Computed values

According to r2SCAN molecular dynamics, the recoil ejection of OH from the surface of hydroxylated wurtzite ZnO(0001), with 5.6 bridging OH per nm² (kick along the outward normal to the group OH as a whole, which has 3 O-Zn bonds to the surface and whose O lies 0.96 Å below the highest atom, 1.08 nm² cell at 0 K) (remark: not checked against measurements) has a kinetic energy left in the outward centre-of-mass motion of OH once free of the surface, estimated for a recoil of 4.499 eV of 0.14 eV, a kinetic energy left in the outward centre-of-mass motion of OH once free of the surface, estimated for a recoil of 4.823 eV of 0.40 eV and a kinetic energy left in the outward centre-of-mass motion of OH once free of the surface, estimated for a recoil of 6.323 eV of 1.78 eV.